Computed values

Formula; System; Theory; Remark; Result
adsorbate-free Ru(0001); "surface Ru atom (bonded to H and 9 Ru, and to Si of the adsorbate; 0.1 Å above the adsorbate-free surface's top heavy atom; one of 2 alike) beside reacted SiH2Cl2 (split into Cl2Si (on Ru) and 2 × H (on Ru)), adsorbed at an areal density of 0.99/nm²"; RPBE ΔSCF on r²SCAN+rVV10 geometries; "its lab check passed, but had no case like this; other products may be lower"; "core-level Ru 3d5/2 binding energy (from the Fermi level, calibrated to one measured line) 279.65 eV; core-level Ru 3d5/2 binding-energy shift (relative to the substrate's own line) -0.34 eV"
Sn_In defect near the interface between amorphous HfO2 and the amorphous In3GaZn2O8 beneath it; 1.5 Å deep in a-In3GaZn2O8, measured from interface 1; HISS; "one site in one model; shallow levels aren't counted"; stable charge across the gap of amorphous In3GaZn2O8 1 e
amorphous InZnO_x (In/Zn = 1/3); O atom (bonded to 1 In and 3 Zn at 2.00 to 2.20 Å), melt-quench model no. 2, without defects; r²SCAN with semicore states; "such values missed their lab check; a learned potential made the glass"; quadrupole coupling C_Q of ¹⁷O 4.41 MHz
Au/Cu(111) surface alloy with 0.25 ML Au in the top layer; -; RPBE; the added element's arrangement is assumed; work function 4.75 eV